bare β-Si3N4(0001), band of the rock of CH3 bonded to C (mixed with the rock of CH2 bonded to C and N; the 4th highest in wavenumber of 4 such; one mode per cell) at the reacting site after the step Hf(NEtMe)4 → Hf(NEtMe)3* + NEtMe*, 1.5 nm² cell by DFT (PBEsol) (remark: not checked against measurements; the product may have lower forms) -> integrated IR absorption intensity per cell, polarised along the surface normal 0.1 km/mol
OH-terminated α-cristobalite SiO$_{2}$(101) with 4.9 single Si-OH groups per nm², band of the antisymmetric deformation of SiH3 bonded to O (2 modes per cell) at the reacting site before the step O-SiH3* + H2O → O-SiH2(OH)* + H2 (earlier: SiH3(NiPr2) binds at O-H and loses NiPr2 as HNiPr2), 1.6 nm² surface cell by DFT (PBEsol) (remark: not checked against measurements) -> integrated IR absorption intensity per cell, polarised along the surface normal 67 km/mol
(001) face of silicon (2×1 structure, rest of the surface covered with H), band of the wag of H bonded to B and Si (mixed with the motion of the slab's own bonds; twist of BH2 bonded to two Si; one mode per cell) at the reacting site after the step B2H6(g) → BH3* + BH3(g) (at the two atoms of one dimer (bare Si and bare Si)), 2.4 nm² surface cell by DFT (PBEsol) (remark: not checked against measurements; the product may have lower forms; less sure, as it couples to atoms that were held; rough, from few k-points) -> infrared band strength per cell, summed over the two in-plane axes 120 km/mol
hydroxylated (-111) face of monoclinic-phase HfO$_{2}$ with singly coordinated OH at 2.3 nm⁻² and bridging OH at 2.3 nm⁻², band of the bend of OH bonded to two Hf (the 3rd highest in wavenumber of 4 such; one mode per cell) at the reacting site after the step O-H* + SiMe3(NMe2) → O-SiMe3* + HNMe2, 1.3 nm² surface cell by DFT (PBEsol) (remark: not checked against measurements; the product may have lower forms) -> integrated IR absorption intensity per cell, polarised along the surface normal 3.5 km/mol
dimerized Ge(100) slab (2×1 reconstruction, one terminal H per dimer atom), band of the umbrella of CH3 bonded to Si (3 modes per cell) at the reacting site after the step Ge-H* + SiMe3(NMe2) → Ge-SiMe3* + HNMe2, 1.3 nm² surface cell by rev-vdW-DF2 (remark: not checked against measurements; the product may have lower forms) -> integrated IR absorption intensity per cell, polarised along the surface normal 4.5 km/mol
OH-covered β-Ga$_{2}$O$_{3}$(010) with 5.8 terminal OH nm⁻² and 5.8 bridging OH nm⁻², band of the O-H stretch of weakly hydrogen-bonded OH bonded to Ga (2 modes per cell), 1.4 nm² surface cell by DFT (PBEsol) (remark: not checked against measurements; rough, from few k-points) -> infrared band strength per cell, summed over the two in-plane axes 230 km/mol